Simulation summary

Crystal	Space group	System	Method	Remark	Result
Cu2BiSbS4	P21/m, No. 11	-	PBE	-	ΔE_f -0.3 eV per atom
Ge3Si5	P3m1	-	r2SCAN	-	unit-cell parameter a 3.884 Å; unit cell dimension c 12.85 Å; D_calc 3.545 g/cc; mean nearest-neighbor separation 2.377 Å
FeCo2NiB4	Pm, No. 6	-	r2SCAN	doubtful: the average over energy may be far from the value at the Fermi level itself, and can even change the other way	mean density of states in a window of roughly ±0.2 eV centred on E_F 0.180 states/eV per atom
WMoS3Se	-	ultrathin sheet, in-plane uniaxial ε = +1.6%, ⊥ shortest lattice translation, other dimensions kept constant	GFN1-xTB (tight binding)	-	hole eff. mass (directional harmonic avg.) 1.318 m_e; strain energy per atom 2.302 meV per atom; uniaxial stress (tension positive) 1.478 N/m